compound  space group  theory  Fröhlich binding energy for holes [meV]  binding energy Eb of the Frohlich electron polaron [meV]
Ba3PSb  P2_1/c, No. 14  r2SCAN  70  37
terbium tin sulfide Tb2SnS5  Pbam, No. 55  r2SCAN  41  21